[HSE06 on r2SCAN geometries] amorphous form of Ga₂O₃, O atom (bonded to 3 Ga at 1.86 to 1.89 Å), quenched, defect-free, sample ID 8 (remark: such values missed their lab check; a learned potential made the glass): oxygen-17 quadrupolar coupling C_Q = 5.89 MHz
[B3LYP-D4/C-PCM] first intermediate in the aqueous cleavage of the Ti-N bond of Ti(OH)3-NHTi(OH)3 (a cluster model of the oxidised surface of a nitride of Ti) by HF2⁻, 3 further explicit waters, etchant at 1 mol/L, a path on which the metal first binds the new group; at this point: with the bond whole and a new group other than water on the metal: angle between the newly bound group and the leaving group at the reaction center = 144 deg
[scalar-relativistic r2SCAN] free pair of neutral osmium and mercury atoms, lowest electronic state found, classical scattering, repulsive part of the potential, Os projectile on a stationary Hg target, lab-frame energy (remark: not checked against measurements): Sn at 195 eV = 565 eV Å², Sn at 585 eV = 1120 eV Å², Sn at 1948 eV = 2230 eV Å², Sn at 5845 eV = 3910 eV Å²
[r2SCAN on HSE06 geometries] alpha-Al2O3 (space group R-3c), Ta on Al's site, charge -1, spin 3/2, about C3 symmetry, nucleus: O with 3 Al at 1.81 to 1.99 Å and 1 Ta at 2.16 Å, 2.16 Å from the atom with the most spin, mean of 3 alike (remark: in a test radical the isotropic part was over 25% off the all-electron value): isotropic ¹⁷O hyperfine constant A_iso = -4.86 MHz, axial component of the ¹⁷O hyperfine tensor, (A∥ − A_iso)/2 = 1.36 MHz
[RPBE//rev-vdW-DF2] the reaction ScBr2* + H* → ScBr* + HBr* on Sc/Si-terminated ScSi(010) (axes c < a < b) (remark: no saddle, and the path may rise further; the top lies below the separated reactants or products): maximum energy along the proposed reaction path, relative to the separately adsorbed reactants = 3.04 eV
[DFT (PBEsol)] amorphous SiO₂ with 4.1 OH/nm², band of the Si-O stretch of OH bonded to Si (mixed with the antisymmetric Si-O stretch of OH bonded to Si; bend of OH bonded to Si; the higher in wavenumber of 2 such; one mode per cell), cell area 1.5 nm² (remark: such values missed their lab check in r2SCAN+rVV10; one small patch, and a learned potential made the glass): wave number (harmonic) = 1059 cm^-1
[PBEsol on HSE06 geometries] C-type yttria, substitutional Fe on the Y site, charge -1, spin 2, on the Y site with 6 O at a mean 2.28 Å, about Ci symmetry, nucleus: Fe with 6 O at 2.22 to 2.31 Å, part of the defect and with the most spin: atomic spin population (Voronoi partitioning) = 3.637 electrons
[r2SCAN with HSE06 band edges] Zn4SeS3 (space group P-43m), interstitial Au, an ordered alloy, with the pure elements as reservoirs (remark: a lower state may be missing; not checked against measurements): defect formation energy at mid-gap = 2.40 eV, favored charge state for the Fermi level at the gap center = 1 e
[r2SCAN on HSE06 geometries] wurtzite AlN (space group P63mc), Hf on Al's site next to a vacancy of Al, charge 0, spin 1, about Cs symmetry, nucleus: Al with 4 N at 1.87 to 1.89 Å, 1.87 Å from the atom with the most spin, mean of 2 alike, the lower in isotropic coupling's size of 2 such (remark: the isotropic part lacks core polarization): a_iso(²⁷Al) = -15.0 MHz, axial part b of the aluminum-27 hyperfine interaction (A∥ = A_iso + 2b) = 0.48 MHz
[DD-RSH-CAM] HfZrO₄ (HZO) (space group P1̄, triclinic), substitutional Fe on the Hf site, ordered phase of the alloy (remark: less sure for a partly filled d or f shell; this method missed its lab check): (0/-1) CTL above the VBM = 1.53 eV, (0/-1) CTL below the CBM = 5.00 eV, (-1/-2) CTL above the VBM = 4.46 eV, (-1/-2) CTL below the CBM = 2.07 eV
[r2SCAN-D4//ωB97X-D3(BJ)] product-side complex of the vapor-phase ligand exchange Ti(CH₃)Cl₃ + Al(N(CH₃)₂)3 → Ti(N(CH₃)₂)(CH₃)Cl₂ + Al(N(CH₃)₂)2Cl, S = 0 (remark: not checked against measurements): ΔH(298 K) relative to separated reactants = -163.8 kJ/mol
[HSE06 hybrid DFT] GaN (gallium nitride), Sn-vacancy pair (Sn_Ga–Va_Ga), charge 0, spin 1, about Cs symmetry, nucleus: Ga with 4 N at 1.88 to 1.97 Å, 3.86 Å from the atom with the most spin (remark: the isotropic part lacks core polarization): gallium-69 hyperfine parameter along the principal axis of weakest coupling = -4.93 MHz, ⁶⁹Ga principal hyperfine coupling constant (second largest in magnitude) = -5.40 MHz, ⁶⁹Ga A-tensor eigenvalue of largest magnitude = -5.57 MHz
[r2SCAN-D4//ωB97X-D3(BJ)] gas-phase reaction Cu(iPr-amd) + O → Cu(CH₃CH(CH₃)NC(CH₃)NC(CH₃)CH₃) + OH, iPr-amd: N,N'-diisopropylacetamidinate (remark: the same calculation in ωB97M-V missed its lab check on activation energies; the saddle lies below the separated products): enthalpy barrier at 298 K with respect to the free reactants on the triplet potential energy surface = -257.6 kJ/mol
[r2SCAN on HSE06 geometries] monoclinic ZrO2 (space group P21/c), C on O's site next to Hf on Zr's site, charge +1, spin 1/2, on the O site with 3 Zr at a mean 2.09 Å, about C1 symmetry, nucleus: Hf with 6 O at 2.08 to 2.27 Å and 1 C at 2.22 Å, part of the defect, 2.22 Å from the atom with the most spin: atomic spin population (Voronoi partitioning) = 0.014 electrons
[B3LYP-D4/C-PCM with 12 explicit outer waters] [TeO(H₂PO₄)₂(OH)₃]- in aqueous media, octahedral, singlet, ligand bound by 2 phosphoryl O, protonated at phosphoryl O ×4; ligand, in any protonation state: phosphate (remark: a species may have a lower form): average Te–O(phosphoryl) bond length = 2.066 Å, ⟨r(Te–O_oxo)⟩ = 1.903 Å, mean Te–O(hydroxido) bond length = 1.938 Å, number of solute–H···OH₂ hydrogen bonds to the outer waters = 4, nHB accepted from outer-shell waters = 7
[LAK on r2SCAN geometries] amorphous In-Ga-Zn oxide (In:Ga:Zn = 1:1:4), H atom (of a hydroxyl; nearest O at 1.008 and 1.69 Å; its O has Ga at 1.92 Å (which has 5 O), Zn at 2.00 Å (4 O), In at 2.35 Å (6 O)) at interstitial H (charge +1; as a hydroxyl; nearest metals Zn at 2.4 Å, Ga at 2.4 Å, Zn at 2.6 Å, In at 2.7 Å and Ga at 2.8 Å) (remark: such values missed their lab check, which had only other elements; a learned potential made the glass; includes a lasting rearrangement of the glass): ²H quadrupole coupling constant C_Q = 0.176 MHz, EFG asymmetry parameter η = 0.10
[r2SCAN on r2SCAN+rVV10 geometries] clean (111) facet of bixbyite-structured In₂O₃, C atom (bonded to H and 2 C; one of 3 alike) of intact adsorbed pyridine, adsorbed at a surface density of 0.56 × 10¹⁴ per cm²: C Bader charge (ground state) = 0.08 e, Bader charge on core-ionised C, counting the hole's positive charge = -1.26 e, number of electrons gained by the adsorbate on core-hole formation from Bader analysis, which overestimates the charge transfer = 0.22, initial-state C 1s CLS range over like atoms (max − min) = 0.35 eV
[RPBE] Ag diffusion along the Rh(111)/Ti-terminated TiN(111) coincidence interface, coincidence-site match of 16:13 surface cells, θ = 13.9°, TiN strain -0.4%, -0.4% (remark: the same calculation in r2SCAN missed its lab check; an idealized interface; metastable, as the host can rebuild around the defect): diffusion activation energy along [1̄01], including any defect formation = 2.91 eV, diffusion activation energy along [12̄1], including any defect formation = 2.91 eV, activation energy in the easiest direction minus the bulk value = -0.29 eV, difference between grain-boundary and bulk activation energies plus segregation energy (lowest-barrier direction) = -0.61 eV
[HISS] near-interfacial V_O defect with one Cl atom added, a-ZrO₂ on a-Al₂O₃, 0.1 Å into the a-Al₂O₃ from interface 1 (remark: one site in one model; the same calculation in HSE06 missed its lab check): Fermi level above the amorphous ZrO₂ VBM at which charge states +1 and 0 have equal formation energy = 5.17 eV
[ωB97M-V/SMD//B3LYP-D4] the second transition state in the aqueous cleavage of the Si-H bond of SiH3-H by F⁻ with NH4⁺, 3 further explicit waters, etchant at 1 mol/L, its parts already together, associative path; at this point: Si-H breaks and H transfer: Wiberg bond index (WBI) for the Si-H bond to the departing group = 0.30, IAO charge on the central Si atom = 0.93 e, IAO charge on the leaving H = -0.22 e
[r2SCAN meta-GGA] amorphous Ga-Zn-O with Ga:Zn = 1:1, Zn atom (bonded to 4 O; 3.33 Å from the defect) at an O vacancy holding one H (charge -1; as H on metal; the missing O was bonded to 1 Ga and 3 Zn; nearest metals Zn at 1.7 Å, Ga at 1.7 Å, Zn at 1.8 Å, Zn at 2.1 Å and Zn at 3.7 Å) (remark: not checked against measurements; a learned potential made the glass; it may ionize in a larger cell; metals trap two of the electrons; without the cell's charged background, about 0.2 eV higher per unit of positive charge; with the core hole its sign may differ): Zn 1s binding energy shift in the initial-state approximation, relative to the Zn mean in the pristine film = -0.05 eV, ΔEB(Zn 1s, initial state) with respect to the same site in the defect-free cell = -0.12 eV
[B3LYP-D4/C-PCM] third transition state in the aqueous cleavage of the Si-N bond of SiF₃-N(CH₃)SiH₃ (a cluster model of SiCN) by acid hydrolysis with H₃O⁺, 3 further explicit waters, etchant at 1 mol/L, associative path; at this point: H transfer: Si–N distance to the leaving group = 1.949 Å, magnitude of the imaginary wavenumber = 498 cm^-1
[HSE06 hybrid DFT] Ga-site Sn near the a-HfO₂/a-InGa₃Zn₂O₈ interface, interface 2, depth 0.4 Å into a-InGa₃Zn₂O₈, 4 oxygen neighbors (remark: one site in one model): total spin magnetisation in charge state -1 = 0.00 μB, nearest-neighbor distance of the Sn atom, to O, charge state -1 = 2.150 Å, intrinsic atomic orbital (IAO) partial charge of Sn in charge state -1 = 1.04 e
[optB88-vdW//rev-vdW-DF2] reaction EtCpH* → (EtCp)* + H* on Si-terminated NiSi2(111) precovered with 13.0 Si per nm², 1.15 nm² cell, EtCpH: 1-ethylcyclopentadiene (remark: not checked against measurements; the surface itself rearranges; the layer rearranges into a higher form than its reference, and a lower one may exist): reaction energy at infinite separation of the adsorbed species = 0.38 eV
[r2SCAN+rVV10] bare wurtzite ZnO(10-10), reaction BCl3 → BCl2* + Cl* (dissociative adsorption), 1.34 nm² supercell (remark: this method missed its lab check on barriers): energy barrier relative to the adsorbed reactants = 0.03 eV, E(TS) − E(separated reactants) = -2.59 eV, ΔE‡_rev = 0.42 eV
[r2SCAN ΔSCF on r2SCAN+rVV10 geometries] clean Co(0001), Cl atom (bonded to Al, and to Co of the surface; one of 3 alike) of intact adsorbed AlCl3, adsorbed at a surface density of 1.19 × 10¹⁴ per cm² (remark: its lab check passed, but had no case like this; at best metastable, as a reacted form is lower): EB(Cl 2p3/2) (EF = 0, calibrated to one experimental line) = 198.60 eV
[DLPNO-CCSD(T)/CBS//B3LYP-D4 plus ωB97M-V/SMD solvation] OH⁻-induced cleavage of the Si-C bond of SiF₃-CH₂NH₂ in water (cluster model of an as-deposited or plasma-treated low-k film), explicit solvation by 3 further H2O, 1 mol dm⁻³ etchant, by an associative mechanism (remark: this method missed its lab check): free energy of the product complex with respect to the isolated reactants at 25 °C = -173.4 kJ/mol
[r2SCAN meta-GGA] InP (indium phosphide), interstitial Ar diffusion, path: the lowest for long-range travel, charge 0 (remark: a rival form or path lies close; this method missed its lab check): Em(ΔV/V0 = -1.5%, hydrostatic strain) = 1.046 eV, Em(ΔV/V0 = +1.5%, hydrostatic strain) = 0.979 eV, migration energy at -2% biaxial strain in the (001) plane for the most favorable orientation = 1.016 eV, migration energy at +2% biaxial strain in the (001) plane for the most favorable orientation = 0.905 eV, migration energy at -1% strain under uniaxial stress along [110], most favorable orientation = 0.983 eV, migration energy at +1% strain under uniaxial stress along [110], most favorable orientation = 0.956 eV
[HSE06 hybrid DFT] 4H-silicon carbide (space group P6₃mc, hexagonal), S-N pair (S_C–Nᵢ), 4H polytype, charge 0, spin 1/2, on the hexagonal site of C, about C1 symmetry, nucleus: C with 4 Si at 1.88 to 1.89 Å, 3.58 Å from the atom with the most spin (remark: this charge is never the stable one): ¹³C Fermi contact term a = 27.1 MHz, axial component b of the carbon-13 hyperfine tensor (A∥ = a + 2b) = 0.19 MHz, atomic spin population (Voronoi partitioning) = 0.005 electrons, net s-electron spin within the atom's projector augmented-wave sphere = 0.004 electrons
[r2SCAN molecular dynamics] initially adsorbate-free Al(111) slab with Br added at an areal density of 4.8 nm⁻², recoil ejection of AlBr from the surface, outward-normal kick to the whole AlBr group incl. shared ligands, 7 Al-Al and 1 Br-Al bonds to the surface, Al 3.38 Å below the highest atom, 0.83 nm² cell, 0 K, single trajectory at 3.276 eV recoil: mag. moment on the AlBr (atomic spheres, 249.22 fs) = 0.00 μB, mag. moment on the AlBr (atomic spheres, 331.03 fs) = 0.00 μB, mag. moment on the AlBr (atomic spheres, 416.74 fs) = 0.00 μB
[binary-encounter-Bethe (BEB) theory on G0W0 levels//ωB97X-D3(BJ)] gaseous BBr3(NCMe), name: (acetonitrile)tribromoboron (remark: not checked against measurements): electron-impact ionisation rate coefficient for Maxwellian electrons at kT = 2 eV = 1e-15 m³/s, electron-impact ionisation rate coefficient for Maxwellian electrons at kT = 3 eV = 7.2e-15 m³/s, electron-impact ionisation rate coefficient for Maxwellian electrons at kT = 5 eV = 4.1e-14 m³/s, electron-impact ionisation rate coefficient for Maxwellian electrons at kT = 10 eV = 1.8e-13 m³/s
[rev-vdW-DF2] C₂H₄_ad → 2 CH₂_ad on Al/Ru-terminated RuAl(110) (remark: not checked against measurements): reaction energy at infinite separation of the adsorbed species = 0.30 eV